Calculated properties

According to ωB97X-D3(BJ), gaseous CrO2Br (name: bromodioxochromium) has a Hirshfeld charge on Cr of 0.74 e, a per-atom O Hirshfeld charge of -0.30 e, a Hirshfeld charge on Br of -0.14 e, an unpaired spin population on chromium from Hirshfeld analysis of 1.16, a Hirshfeld spin density on each oxygen atom of -0.07 and an unpaired spin population on bromine from Hirshfeld analysis of -0.01.
At the ωB97X-D3(BJ) level, gaseous Cr(CO)4⁺ (sextet, cation of: tetracarbonylchromium) (remark: a ground state's spin is unsure) shows a Hirshfeld charge on Cr of 0.38 e, a net charge on each carbonyl ligand from Hirshfeld population analysis of 0.15 e, an unpaired spin population on chromium from Hirshfeld analysis of 4.23 and a ρ_spin per CO ligand (Hirshfeld) of 0.19.
According to ωB97X-D3(BJ), gaseous Cr(CO)4 (name: tetracarbonylchromium) has a Hirshfeld charge on Cr of 0.39 e, an algebraically smallest Hirshfeld charge of an individual carbon monoxide ligand of -0.13 e and a Hirshfeld charge of the most positive CO ligand of -0.06 e.
At the ωB97X-D3(BJ) level, gaseous CrOF4⁺ (doublet, rearranged, cation of: tetrafluorooxochromium) shows a Hirshfeld charge on Cr of 1.01 e, a Hirshfeld charge on O of 0.15 e, an algebraically smallest Hirshfeld charge of an individual fluorine atom of -0.13 e, a most positive F net atomic charge by Hirshfeld partitioning of 0.21 e, an unpaired spin population on chromium from Hirshfeld analysis of 1.74 and an unpaired spin population on oxygen from Hirshfeld analysis of -0.70.